formula  symmetry  case  theory  remark  surface energy per unit area [J m⁻²]  expt.
B2 AlRu(110)  -  film thickness 4.2 Å  GGA-PBE  doubtful: it includes the strain energy of another functional's geometry  2.32  -
Ga2InSb3  P3m1  (11-20) surface, 6.6 Å film  GGA-PBEsol  -  0.51  -
MgO(110)  -  film thickness 4.5 Å  MACE-MPA-0 (machine-learned potential)  -  2.09  MgO (Fm-3m): mean surface energy = 1 J/m² (298 K, in vacuum)
SrAgAs(11-20)  P63/mmc, No. 194  film thickness 4.4 Å  r2SCAN meta-GGA  doubtful: it includes the strain energy of another functional's geometry  0.86  -
IrCoSi2(001)  P21, No. 4  film thickness 9.2 Å  r²SCAN+rVV10  doubtful: it includes the strain energy of another functional's geometry  1.95  -
NbZrCN(110)  P4/mmm, No. 123  film thickness 6.7 Å  DFT-LDA  doubtful: it includes the strain energy of another functional's geometry  1.83  -
LiF(110)  -  film thickness 4.3 Å  rSCAN  -  0.98  LiF (Fm-3m): surface energy = 0.34 J/m² (single crystal)
A-type Lu2O3(0001)  -  film thickness 11.4 Å  PBE+D3(BJ)  doubtful: it includes the strain energy of another functional's geometry  1.03  -
TiW4(001)  C2/m, No. 12  film thickness 8.2 Å  EAM (force field)  -  2.92  -
monoclinic Ga2O3(110)  -  film thickness 9.0 Å  GGA-PBE  -  1.28  -
AlTaCSi(11-20)  R3m, No. 160  film thickness 9.1 Å  r2SCAN meta-GGA  -  1.92  -
InGa4AlN6(010)  Cm, No. 8  film thickness 14.7 Å  GGA-PBE  -  1.53  -
Li2TaNbO6(11-20)  R-3, No. 148  film thickness 5.2 Å  revPBE  doubtful: it includes the strain energy of another functional's geometry  0.60  -
Ta3Ti(110)  Fm-3m, No. 225  film thickness 7.0 Å  EAM (force field)  -  1.82  -
eta-AuSn4(001)  Ccce, No. 68  film thickness 6.7 Å  GGA-PBE  -  0.42  -
TaWMo(100)  I4mm, No. 107  film thickness 6.4 Å  GGA-PBE  doubtful: it includes the strain energy of another functional's geometry  3.73  -
Ti2HgSn(110)  Pmmm, No. 47  film thickness 4.8 Å  revPBE  doubtful: it includes the strain energy of another functional's geometry  0.81  -
AuGa(001)  Pnma, No. 62  film thickness 12.7 Å  PET-OMAD-S (machine-learned potential)  -  0.96  -
Heusler MnAu2Al(110)  -  film thickness 4.5 Å  MACE-MPA-0 (machine-learned potential)  -  0.84  -
θ-Al2Cu(101)  -  film thickness 9.4 Å  vdW-DF-cx  doubtful: it includes the strain energy of another functional's geometry  1.56  -
theta-Al2O3  C2/m  (100) surface, 22.9 Å film  DFT-LDA  doubtful: it includes the strain energy of another functional's geometry  0.94  Al2O3 (phase not stated): mean surface energy = 0.9 J/m²
HfTiO4(100)  Pmn21, No. 31  film thickness 7.8 Å  GGA-PBE  -  0.48  -
Fe  Fm-3m  (110) surface, 12.0 Å film  CHGNet 0.3.0 (machine-learned potential)  -  1.78  Fe (phase not stated): mean surface energy = 2.08 J/m² (at the melting point)
LiH(110)  Fm-3m, No. 225  film thickness 18.3 Å  PET-OMat-S (machine-learned potential)  -  0.73  -